DFT results

crystal & space group & case & functional & lowest optical phonon at Γ (negative if imaginary) by HSE06 [cm⁻¹] & highest phonon at Γ without the LO shift by HSE06 [cm⁻¹] & lowest phonon among the waves that double the cell (negative if imaginary) by HSE06 [cm⁻¹] & most imaginary phonon (negative, or 0 if there is none) by HSE06 [cm⁻¹] & top of the phonon spectrum by HSE06 [cm⁻¹] & mean phonon frequency by HSE06 [cm⁻¹] \\
\hline
Li8MgNp2O12 & P-1 & element: Np & harmonic phonons in HSE06 (as a correction to r2SCAN's) & 86 & 825 & 51 & 0 & 868 & 355 \\